With r2SCAN meta-GGA, we obtain for Pt6Pd2Rh in C2/m, monoclinic an absorption of a small sphere in water (400 to 700 nm) of 11 μm²/μm³ and an absorption of a small sphere in water (700 to 1350 nm) of 1.4 μm²/μm³.
With r2SCAN meta-GGA, we obtain for SnCuPt2 in P4/mmm, tetragonal an absorption of a small sphere in water (400 to 700 nm) of 15 μm²/μm³ and an absorption of a small sphere in water (700 to 1350 nm) of 6.6 μm²/μm³.
Calculations on Zr3Si2 in P4/mbm, tetragonal with r2SCAN meta-GGA yield an absorption of a small sphere in water (400 to 700 nm) of 14 μm²/μm³ and an absorption of a small sphere in water (700 to 1350 nm) of 5.9 μm²/μm³.
Calculations on CaSr3Sb2 in Immm, orthorhombic with r2SCAN+rVV10 yield an absorption of a small sphere in water (400 to 700 nm) of 7.1 μm²/μm³ and an absorption of a small sphere in water (700 to 1350 nm) of 3.3 μm²/μm³.
Calculations on MoYB3 in P2_1/m, monoclinic with r2SCAN meta-GGA yield an absorption of a small sphere in water (400 to 700 nm) of 15 μm²/μm³ and an absorption of a small sphere in water (700 to 1350 nm) of 5.6 μm²/μm³.
With r2SCAN meta-GGA, we obtain for AgIrCa2N in P4/mmm, tetragonal an absorption of a small sphere in water (400 to 700 nm) of 23 μm²/μm³ and an absorption of a small sphere in water (700 to 1350 nm) of 7.0 μm²/μm³.
Calculations on Hf2CBi2 in R-3m, rhombohedral with r2SCAN+rVV10 yield an absorption of a small sphere in water (400 to 700 nm) of 14 μm²/μm³ and an absorption of a small sphere in water (700 to 1350 nm) of 4.9 μm²/μm³.
With r2SCAN meta-GGA, we obtain for Ga2IrRu in P4/mmm, tetragonal an absorption of a small sphere in water (400 to 700 nm) of 15 μm²/μm³ and an absorption of a small sphere in water (700 to 1350 nm) of 11 μm²/μm³.
Calculations on Cu2Pd9W in P4/mmm, tetragonal with r2SCAN meta-GGA yield an absorption of a small sphere in water (400 to 700 nm) of 12 μm²/μm³ and an absorption of a small sphere in water (700 to 1350 nm) of 3.1 μm²/μm³.
Calculations on La3Zn2Sn in P-3m1 with r2SCAN meta-GGA yield an absorption of a small sphere in water (400 to 700 nm) of 17 μm²/μm³ and an absorption of a small sphere in water (700 to 1350 nm) of 5.0 μm²/μm³.
Calculations on MnWV2 in P4/mmm, tetragonal with r2SCAN meta-GGA yield an absorption of a small sphere in water (400 to 700 nm) of 9.8 μm²/μm³ and an absorption of a small sphere in water (700 to 1350 nm) of 3.4 μm²/μm³.
With r2SCAN meta-GGA, we obtain for Sc4Ir3Zn in I4/mmm an absorption of a small sphere in water (400 to 700 nm) of 21 μm²/μm³ and an absorption of a small sphere in water (700 to 1350 nm) of 4.6 μm²/μm³.
Calculations on SnLa8Sb3Te4 in R-3m, rhombohedral with r2SCAN+rVV10 yield an absorption of a small sphere in water (400 to 700 nm) of 12 μm²/μm³ and an absorption of a small sphere in water (700 to 1350 nm) of 8.6 μm²/μm³.
With r2SCAN meta-GGA, we obtain for Ce in Cmcm an absorption of a small sphere in water (400 to 700 nm) of 8.9 μm²/μm³ and an absorption of a small sphere in water (700 to 1350 nm) of 2.7 μm²/μm³.
With r2SCAN meta-GGA, we obtain for W8V in I4/mmm, tetragonal an absorption of a small sphere in water (400 to 700 nm) of 11 μm²/μm³ and an absorption of a small sphere in water (700 to 1350 nm) of 4.5 μm²/μm³.
Calculations on RuMnCaO6 in P312, trigonal with r2SCAN+U yield an absorption of a small sphere in water (400 to 700 nm) of 14 μm²/μm³ and an absorption of a small sphere in water (700 to 1350 nm) of 1.6 μm²/μm³.